bixbyite In2O3 in Ia-3, Fe on In's site, S6-symmetric In site, charge +1, 4 unpaired electrons, no free-carrier scattering, 1e20 defects/cm³; PBEsol (partly with r²SCAN force constants) + T-matrix and Boltzmann transport (remark: the same calculation in r2SCAN missed its lab check on dopants that give free carriers; the defect's scattering is probably a little low; leaves out scattering by the defect's spin or reorientation; the change in the bonds probably reaches beyond the atoms calculated); lattice thermal conductivity at 300 K with a boundary scattering length of 20 nm: 3.28 W/(m·K); lattice thermal conductivity at 300 K with a boundary scattering length of 100 nm: 5.30 W/(m·K); lattice thermal conductivity at 300 K with a boundary scattering length of 1000 nm: 8.81 W/(m·K)
pristine (100) face of ZrN, ordered monolayer of the amine C4H11N (R-NH2 → RNH2*, R = butyl), coverage 4.77 molecules nm⁻², 1 per surface cell; BEEF-vdW on rev-vdW-DF2 geometries (remark: not checked against measurements); grafting energy per molecule from the vapour onto the ungrafted surface (favourable when negative): -0.93 eV; work function of the unfunctionalized surface: 2.71 eV